With LDA, we obtain for YGaO3 in I4/mcm a calculated band gap of 3.45 eV.
Calculations on the (110) surface of CCrNTi in P4/mmm (4.2 Å film) with LDA (remark: doubtful) yield a calculated band gap of 0.00 eV.
Calculations on a (11-20) film of GeTe (about 13 Å thick, with Sn for the outermost Ge) with RPBE yield a calculated band gap of 0.24 eV.
Calculations on Br2KRb in P4/mmm with GGA-PBE yield a calculated band gap of 3.89 eV.